Calculated properties

| Compound | Space group | Case | Theory | Remark | Result | measured |
|---|---|---|---|---|---|---|
| MgGa2GeN4 | I-42m | temperature: 300, bands: hse06, carriers: holes, doping: 19 | r2SCAN's bands fitted to HSE06's (with spin-orbit coupling) | - | input bandgap (HSE06+SOC) 3.43 eV | - |
| Bi8TiF6 | P4/nmm | - | r²SCAN | - | formation energy per atom -1.63 eV atom⁻¹ | - |
| YBiTe3 | R-3m | temperature: 600, bands: hse06, carriers: holes, doping: 19 | strained cells' levels (r2SCAN, without spin-orbit coupling) | - | hole deformation potential Ξ_h 1.7 eV | - |
| BeAs2 | C2/c | temperature: 300 | Boltzmann equation in r2SCAN | - | r2SCAN direction-averaged lattice thermal conductivity κ_L at 300 K 44.92 W/(m·K); 300 K lattice thermal conductivity (LTC) in the lowest-κ direction from r2SCAN Boltzmann transport calculations 39.63 W/(m·K); κ_ph anisotropy ratio (max/min, 300 K, r2SCAN-BTE) 1.23; mean fractional phonon linewidth ⟨Γ/ω⟩ at T = 300 K from r²SCAN 0.3 %; wave-like tunneling fraction of the lattice thermal conductivity at 300 K from the Boltzmann transport equation with r2SCAN 0.36 % | - |
| ZnInGaSnP4 | I-4 | - | HSE06+D3 | - | net magnetization 0.00 μ_B/atom | - |
| La2Pd3Si5 | Ibam | - | r²SCAN | - | atomic volume 18.1 Å^3/atom | - |
| ordered ZnTe0.5S0.5 | Cm | - | HSE06 | - | theoretical band gap 2.11 eV | ZnTe0.5S0.5 (alloy): band gap 2.36 eV |
| CuAu3O6 | P1 | temperature: 900, bands: hse06, carriers: electrons, doping: 19 | strained cells' levels (r2SCAN, without spin-orbit coupling) | - | deformation potential Ξ of the conduction band 3.0 eV | - |
| wurtzite SiC | - | temperature: 300 | Boltzmann equation in r2SCAN | - | r2SCAN direction-averaged lattice thermal conductivity κ_L at 300 K 471.5 W/(m·K); 300 K lattice thermal conductivity (LTC) in the lowest-κ direction from r2SCAN Boltzmann transport calculations 425.43 W/(m·K); κ_ph anisotropy ratio (max/min, 300 K, r2SCAN-BTE) 1.16; average phonon linewidth-to-frequency ratio at 300 K from the Boltzmann transport equation with r2SCAN 0.13 %; wave-like tunneling fraction of the lattice thermal conductivity at 300 K from the Boltzmann transport equation with r2SCAN 0.02 % | SiC (α, P63mc): thermal conductivity 490 W/(m K) (300 K) |
| Ag3In8Ga | C2 | - | GGA-PBEsol | - | density 7.97 g/cm^3; E_hull (compound itself excluded from the hull) 14 meV atom⁻¹; density of states at the Fermi level 0.32 per eV per atom | - |
| Cu2NiO3 | Pmmn | - | r2SCAN+U | - | rigidity modulus 65 GPa; E 166 GPa | - |
| NaTa3Ir3CuSnGeSb2 | R3m | - | HSE06 | - | theoretical band gap 1.07 eV | - |
| ordered Ta0.25Nb0.75C | Pm-3m | spin-orbit: if heavy | Eliashberg theory (on r2SCAN's linear response, with PBEsol's spin-orbit correction) | - | intrinsic coherence length ξ_0 (r²SCAN, SOC-corrected where applicable) 36 nm; r2SCAN Fermi-surface spread of the superconducting gap Δ_k, including any spin-orbit correction 26 %; electron–phonon coupling constant times mean square phonon energy (r2SCAN, including any spin–orbit correction) 1329 meV² | - |
| Mg2BeTeSe2 | P3m1 | - | r2SCAN+rVV10 | - | net magnetization 0.00 μ_B/atom | - |
| ordered MgSe0.5S0.5 | R-3m | - | HSE06 | - | HSE06 Fermi surface complexity factor for electrons 4.6; m_e* (HSE06, lightest direction) 0.36 m_0; maximum eigenvalue of the electron effective mass tensor at the HSE06 level 1.39 m_0; minimum same-k energy spacing from the lowest conduction band to the next near the conduction band minimum in HSE06 0.89 eV; assured HSE06 conduction-band complexity factor 4.6; assured HSE06 electron DOS effective mass 1.32 m_0 | - |
| Ag2Mg2CdSe4 | R-3m | - | r2SCAN+rVV10 | - | density 6.06 g/cm^3; E_coh 3.25 eV atom⁻¹ | - |
| NaWO2 | R-3m | temperature: 300 | Boltzmann equation in PET-OMat, on a structure that the potential relaxed and DFT didn't | - | fractional contribution of the wave-like channel to κ_ph at T = 300 K from the BTE using a machine-learning potential (MLP) 1.01 %; four-phonon scattering rate normalized to the total rate for heat-carrying phonons at 300 K (BTE with MLP force constants) 17.1 %; phonon MFP at 50% of cumulative κ_L at 300 K from the Boltzmann transport equation with an MLIP 32.4 nm; a-axis lattice thermal conductivity at 300 K (BTE, machine-learned potential) 18.58 W/(m·K); lattice thermal conductivity along the b axis at 300 K from the Boltzmann transport equation with a machine-learning potential 18.58 W/(m·K); lattice thermal conductivity κ_L in the c direction at 300 K from the phonon BTE with a machine learning interatomic potential 2.65 W/(m·K) | - |
| BeB2S4 | I-4 | - | r2SCAN+rVV10 | - | formation energy per atom -0.70 eV atom⁻¹ | - |
| Rb3ReO5 | P3121 | - | r2SCAN0 | without LO-TO splitting | ω_max(Γ) 932 cm⁻¹ | - |
| TiTeSe2O8 | C2/c | - | r2SCAN+rVV10 | - | compression modulus 30 GPa | - |
| FeCr2Te4 | C2/m | - | r²SCAN | - | density 6.50 g/cm^3; E_hull (compound itself excluded from the hull) 52 meV atom⁻¹; E_coh 3.27 eV atom⁻¹; density of states at the Fermi level 0.30 per eV per atom | - |
| olivine Li2ZnBr4 | - | - | DD-r2SCANH with spin-orbit coupling | - | theoretical band gap 6.68 eV | - |
| FeGaRh2O6 | R3 | - | r2SCAN+U | - | theoretical band gap 1.56 eV | - |
| ZnGa2GeN4 | P-42m | - | DD-RSH-CAM with spin-orbit coupling | - | theoretical DD-RSH-CAM minimum direct gap minus fundamental gap 0.00 eV | - |
| MgCu2Sn | Fm-3m | - | r²SCAN | - | formation energy per atom -0.01 eV atom⁻¹ | - |
| ordered Sn0.5Ge0.25Si0.25(100) surface | I-42d | - | r²SCAN | - | surface energy σ 0.88 J/m2 | - |
| Sr2RhMoO6 | I4/m | - | r2SCAN+U | without LO-TO splitting | ω_max(Γ) 787 cm⁻¹ | - |
| As2TeSe2 | C2/m | - | r2SCAN+rVV10 | - | atomic volume 26.1 Å^3/atom | - |
| VO2F | Pmma | - | r2SCAN+U | - | net magnetization 0.00 μ_B/atom | - |
| TaNb2TeIBr3Cl3 | Cm | - | r2SCAN+rVV10 | - | formation energy per atom -1.16 eV atom⁻¹ | - |
| Al2B2O | R-3m | - | GGA-PBEsol | - | theoretical band gap 0.00 eV | - |
| BaSrMg2Zn2P4 | P-3m1 | - | r2SCAN+rVV10 | - | net magnetization 0.00 μ_B/atom | - |